Crystal	System	Functional	Remark	Result
α-cristobalite SiO₂ cut along the (101) plane and hydroxylated to 4.9 Q³ Si–OH groups per nm²	etch step (*O)3SiCl + HF(g) + H2O(g) → (*O)2SiClF + *OH + H2O(g) (HF breaking the Si-O back bond, with H2O as the proton's relay), 1.63 nm² surface cell	r²SCAN+rVV10	this method missed its lab check on barriers; a higher saddle may lie on the way; a lower path may exist	E_act (adsorbed reactants → TS) 1.54 eV; energy of the transition state with respect to the infinitely separated reactants 0.13 eV; reverse barrier height measured from the adsorbed product state 0.48 eV
H-covered Si(001)-2×1 with rebonded SB steps	reaction Si2H6(g) + H* → Si2H5* + H2(g) (exchange with a surface group; the molecule's Si atom gives one of its own H atoms to the leaving group, and takes the surface's) at a surface Si atom that is rebonded to a step, 4.73 nm² cell	RPBE//r²SCAN+rVV10	not checked against measurements	barrier height referenced to the adsorbed state 1.88 eV; ETS − E(separated reactants) 2.23 eV; activation energy of the reverse reaction starting from the adsorbed products 2.01 eV; energetic span δE, max(Ej − Ei) with state j after state i, desorption included 2.23 eV